First-principles data

PET-OMat-S+D3(BJ) (machine-learned potential) gives CsReN2F2 (space group C2/c) (ε_[100] = +1%, uniaxial) an energy relative to the unstrained cell of 0.164 meV/atom and a uniaxial stress, positive in tension of 0.291 GPa.